r2SCAN+rVV10 run on CuScTe2 [No. 113] finished: electron effective mass = 0.76 electron masses
r2SCAN+rVV10 run on C20H16 [No. 2] finished: electron effective mass = 16.00 electron masses
DFT-r2SCAN run on NaTlBaO3 [No. 15] finished: electron effective mass = 0.40 electron masses
r2SCAN+rVV10 run on K3Ac2PuSe6 [C2/m] finished: electron effective mass = 24.00 electron masses
DFT-r2SCAN run on HoHP4O12 [No. 14] finished: electron effective mass = 0.55 electron masses
r2SCAN+rVV10 run on BaAl2Se4 [P4/nbm] finished: electron effective mass = 0.44 electron masses
r2SCAN+rVV10 run on RaAc2MnS5 [No. 140] finished: electron effective mass = 0.56 electron masses
r2SCAN+rVV10 run on Tl4Tb3YS8 [No. 166] finished: electron effective mass = 1.10 electron masses
r2SCAN+rVV10 run on LiTlUSe3 [No. 63] finished: electron effective mass = 5.00 electron masses
r2SCAN+U run on Y2MnPdO6 [P21/c] finished: electron effective mass = 1.10 electron masses
r2SCAN+rVV10 run on C9H10N2OS [P21] finished: electron effective mass = 3.60 electron masses
DFT-r2SCAN run on Ba3Ti2O7 [No. 42] finished: electron effective mass = 1.30 electron masses
DFT-r2SCAN run on Sr3La3Zn2RuO12 [Cm] finished: electron effective mass = 12.00 electron masses
DFT-r2SCAN run on ZnRhF5 [No. 15] finished: electron effective mass = 1.40 electron masses
r2SCAN+rVV10 run on Cu2MnSnTeSe3 [No. 8] finished: electron effective mass = 0.12 electron masses
r2SCAN+U+rVV10 run on V2Te2O7F2 [No. 2] finished: electron effective mass = 2.40 electron masses
DFT-r2SCAN run on Ag2Mg(SeO3)2 [C2/m] finished: electron effective mass = 1.00 electron masses
r2SCAN+rVV10 run on K2Cr2SiSe6 [No. 12] finished: electron effective mass = 2.20 electron masses
r2SCAN+rVV10 run on Tl2ZrI2Cl4 [C2/m] finished: electron effective mass = 2.10 electron masses
r2SCAN+rVV10 run on CH5N5O [No. 43] finished: electron effective mass = 7.10 electron masses
r2SCAN+rVV10 run on C2H8Co2O8P2 [No. 14] finished: electron effective mass = 45.00 electron masses
DFT-r2SCAN run on NaLiCu2O4 [No. 8] finished: electron effective mass = 1.10 electron masses
r2SCAN+U run on Ti3O5 [P2/c] finished: electron effective mass = 5.20 electron masses
r2SCAN+rVV10 run on C20H12Cl2N2Pd [P-1] finished: electron effective mass = 2.40 electron masses
DFT-r2SCAN run on Cs2LiH3 [No. 63] finished: electron effective mass = 0.78 electron masses
r2SCAN+rVV10 run on KSr2InBr6 [No. 146] finished: electron effective mass = 0.96 electron masses
DFT-r2SCAN run on Rb2HfH6 [No. 40] finished: electron effective mass = 1.20 electron masses
DFT-r2SCAN run on Cs2NaPbF6 [Fm-3m] finished: electron effective mass = 3.10 electron masses
DFT-r2SCAN run on PbCu(CO3)2 [No. 2] finished: electron effective mass = 15.00 electron masses
DFT-r2SCAN run on Na3Ca3AlP4 [No. 186] finished: electron effective mass = 0.49 electron masses
DFT-r2SCAN run on CaIn2F8 [No. 12] finished: electron effective mass = 0.49 electron masses
r2SCAN+rVV10 run on CdTe [No. 62] finished: electron effective mass = 0.22 electron masses; vs measured: CdTe (zincblende, F-43m): electron mass 0.1 m_e (300 K)